Computed values

Task: estimate the LDA result for W substituting for Nb (6-fold site) in Nb3B2 (P4/mbm) (1 in 18) (remark: doubtful: it includes the strain energy of another functional's geometry).
Answer: ΔE_sub 0.5 eV

Q: What does PBE give for F substituting for O in Ga2CO (R3m) (1 in 7) (remark: doubtful: it includes the strain energy of another functional's geometry)?
A: The ΔE_sub is 0.4 eV.

Task: estimate the PET-OMat-S (machine-learned potential) result for Sb substituting for Si (next to 3 Si and 1 Sn) in SnSi3 (R3m) (1 in 21).
Answer: ΔE_sub 0.4 eV

Task: estimate the PBEsol result for Mn substituting for vanadium in VTiSi2 (Cmmm) (1 in 8).
Answer: ΔE_sub 0.3 eV

Task: estimate the r2SCAN result for Au substituting for Cu (next to 2 Al, 4 Co and 8 Cu) in CoCu2Al (P4mm) (1 in 16) (remark: doubtful: it includes the strain energy of another functional's geometry).
Answer: ΔE_sub 0.1 eV

Q: What does PBE give for Ga substituting for Ge in SiGeO4 (Cmmm) (1 in 4)?
A: The ΔE_sub is 1.0 eV.

Q: What does PBE give for C substituting for N in Ta2NbN3 (P-6) (1 in 18)?
A: The ΔE_sub is 1.3 eV.

Task: estimate the SevenNet-l3i5 (machine-learned potential) result for As substituting for Te (site 3 of 4) in WTe2 (tungsten ditelluride) (Pmn21) (1 in 16) (remark: doubtful: it includes the strain energy of another functional's geometry).
Answer: ΔE_sub 0.4 eV

Task: estimate the PBE result for Ga substituting for Si (site 2 of 2) in Ge5Si (R3) (1 in 4).
Answer: ΔE_sub 0.0 eV

Task: estimate the PET-OMat-S (machine-learned potential) result for Al substituting for Cd (site 3 of 4) in Cd4SeTe3 (R3m) (1 in 16).
Answer: ΔE_sub 0.4 eV

Task: estimate the r2SCAN result for Al substituting for Si (site 1 of 2) in HfSiO4 (hafnium silicate) (P21) (1 in 4) (remark: doubtful: it includes the strain energy of another functional's geometry).
Answer: ΔE_sub 2.7 eV

Q: What does PBE give for Na substituting for K in perovskite KMgF3 (Pm-3m) (1 in 7)?
A: The ΔE_sub is 0.5 eV.